Simulation summary

At the BEEF-vdW level, the (10$\bar{1}$0) face of hexagonal Nb$_2$PtAl$_3$ [P6$_3$/mmc, no. 194] (4.5 Å film) shows a work function of 4.31 eV. At the HISS level, a (100) surface slab of ZrAgAl (about 11 Å thick) shows a work function of 3.73 eV.